the decomposition of surface-bound CCHCHCHCO to surface-bound CCHCHCHC and oxygen adatom on Rh(100) was studied in rev-vdW-DF2, where its C-O distance in the transition state (breaking bond) equals 2.04 Å, its magnitude of the transition state's imaginary frequency (rigid slab) equals 377 cm-1, its net Bader charge on the adsorbate in the transition state equals -1.14 e and its zero-point correction to the forward barrier equals -0.03 eV.
HCHO* → CH2* + O* on acac-precovered Ru(0001) (2.5 acac/nm²) (1.59 nm² cell, acac: acetylacetonate) was studied in rev-vdW-DF2 (remark: the barrier may be too high, as the path starts above the reactants' lowest state), where its C-O distance in the transition state (breaking bond) equals 1.82 Å, its magnitude of the transition state's imaginary frequency (rigid slab) equals 585 cm-1, its net Bader charge on the adsorbate in the transition state equals -0.91 e and its zero-point correction to the forward barrier equals -0.10 eV.
Within rev-vdW-DF2, CH2C(O)CHCCH* dissociation to CH2CCHCCH* and O* on the Al/Ir-terminated IrAl(110) surface at a preadsorbed Al coverage of 11.7 nm⁻² (simulation cell of 1.02 nm² in the surface plane) is found to have a C-O distance in the transition state (breaking bond) of 1.97 Å, a magnitude of the transition state's imaginary frequency (rigid slab) of 442 cm-1, a net Bader charge on the adsorbate in the transition state of -3.28 e and a zero-point correction to the forward barrier of -0.09 eV.
the reaction CO* → C* + O* on Al/Cu-terminated θ-CuAl2(101) was studied in rev-vdW-DF2, where its C-O distance in the transition state (breaking bond) equals 1.94 Å, its magnitude of the transition state's imaginary frequency (rigid slab) equals 337 cm-1, its net Bader charge on the adsorbate in the transition state equals -3.17 e and its zero-point correction to the forward barrier equals -0.02 eV.
the surface step CH3OH* → CH3* + OH* on Mo (110) precovered by 2.3 (Cp) per nm² (simulation cell of 1.75 nm² in the surface plane) was studied in rev-vdW-DF2, where its C-O distance in the transition state (breaking bond) equals 2.09 Å, its magnitude of the transition state's imaginary frequency (rigid slab) equals 409 cm-1, its net Bader charge on the adsorbate in the transition state equals -0.48 e and its zero-point correction to the forward barrier equals -0.16 eV.